Simulation summary

| Compound | Space group | Functional | Result |
|---|---|---|---|
| SrLaPd10 | Pmmm | DFT-r2SCAN | field gradient Vzz (Sr) 5.19 ×10²¹ V/m²; field gradient's asymmetry (Sr) 0.07; quadrupole coupling size (Sr) 38.3 MHz; highest NQR line (Sr) 6.37 MHz; field gradient Vzz (La) 9.92 ×10²¹ V/m²; field gradient's asymmetry (La) 0.03 |
| Ag2HgGeSe3S | Cm | r2SCAN+rVV10 | field gradient Vzz (S) 12.8 ×10²¹ V/m²; field gradient's asymmetry (S) 0.33; quadrupole coupling size (S) 21.5 MHz; highest NQR line (S) 11.0 MHz |
| In3Ga7Sn2 | P2/m | DFT-r2SCAN | field gradient Vzz (Sn) -3.70 ×10²¹ V/m²; field gradient's asymmetry (Sn) 0.37 |
| AgRuF5 | C2/c | DFT-r2SCAN | field gradient Vzz (Ag) -3.57 ×10²¹ V/m²; field gradient's asymmetry (Ag) 0.09; field gradient Vzz (Ru) -14.7 ×10²¹ V/m²; field gradient's asymmetry (Ru) 0.99; quadrupole coupling size (Ru) 164 MHz; highest NQR line (Ru) 43.3 MHz |
| Ba8NiIn2 | C2/m | DFT-r2SCAN | field gradient Vzz (In) 12.2 ×10²¹ V/m²; field gradient's asymmetry (In) 0.22; quadrupole coupling size (In) 228 MHz; highest NQR line (In) 37.9 MHz |
| CaAgZnGa2 | I-4m2 | DFT-r2SCAN | field gradient Vzz (Ca) 0.79 ×10²¹ V/m²; field gradient's asymmetry (Ca) 0.00; quadrupole coupling size (Ca) 0.778 MHz; highest NQR line (Ca) 0.167 MHz; field gradient Vzz (Ag) -0.46 ×10²¹ V/m²; field gradient's asymmetry (Ag) 0.00 |
| AcRhSnO6 | P-31c | DFT-r2SCAN | field gradient Vzz (Rh) -16.5 ×10²¹ V/m²; field gradient's asymmetry (Rh) 0.00; field gradient Vzz (Ac) -14.3 ×10²¹ V/m²; field gradient's asymmetry (Ac) 0.00; field gradient Vzz (Sn) 4.26 ×10²¹ V/m²; field gradient's asymmetry (Sn) 0.00 |
| ordered Mg0.5Zn0.5Ga | P4/mmm | DFT-r2SCAN | field gradient Vzz (Mg) 0.04 ×10²¹ V/m²; field gradient's asymmetry (Mg) 0.00; quadrupole coupling size (Mg) 0.209 MHz; highest NQR line (Mg) 0.063 MHz; field gradient Vzz (Ga) 2.38 ×10²¹ V/m²; field gradient's asymmetry (Ga) 0.21 |